First-principles data

According to DFT-LDA, SrAgBiSe₃ (space group No. 11) (remark: doubtful) has a hole conductivity effective mass (directional harmonic mean) of 1.134 m₀.

According to mBJ, ordered CaSn₂Se₁.₅S₁.₅ (space group No. 10) (1 + 1 superlattice) has a hole conductivity effective mass (directional harmonic mean) of 0.215 m₀.

According to BLYP, CuAgAl₂O₄ (space group No. 166) (2 + 2 superlattice) (remark: doubtful) has a hole conductivity effective mass (directional harmonic mean) of 4.677 m₀.

At the DFT (PBEsol) level, 3R-AgAlO₂ (remark: doubtful) shows a hole conductivity effective mass (directional harmonic mean) of 1.105 m₀.

At the SCAN+rVV10 level, GaP (space group No. 136) shows a hole conductivity effective mass (directional harmonic mean) of 0.299 m₀. Experimentally, GaP (sphalerite, F-43m) has a hole mass of 0.67 m_e.

According to BEEF-vdW, Ba₂SrMgSe₂S₂ (space group No. 6) (3 + 3 superlattice) has a hole conductivity effective mass (directional harmonic mean) of 0.653 m₀.

At the DFT (r2SCAN) level, zircon-type TiSiO₄ shows a hole conductivity effective mass (directional harmonic mean) of 1.804 m₀.

At the DFT (r2SCAN) level, ordered CsAuTe₀.₅Se₀.₅ (space group No. 12) (2 + 2 superlattice) shows a hole conductivity effective mass (directional harmonic mean) of 0.752 m₀.

According to hybrid DFT (HSE06), SnPbMg₂Se₂Te₂ (space group No. 156) (2 + 2 superlattice) has a hole conductivity effective mass (directional harmonic mean) of 0.661 m₀.

According to DFT (r2SCAN), CaMgTaN₃ (space group No. 5) has a hole conductivity effective mass (directional harmonic mean) of 0.568 m₀.

At the DFT (r2SCAN) level, BeCd₂SSe₂ (space group No. 44) shows a hole conductivity effective mass (directional harmonic mean) of 0.340 m₀.

According to DFT (PBEsol), La₂SeSF₂ (space group No. 11) (2 + 2 superlattice) has a hole conductivity effective mass (directional harmonic mean) of 0.599 m₀.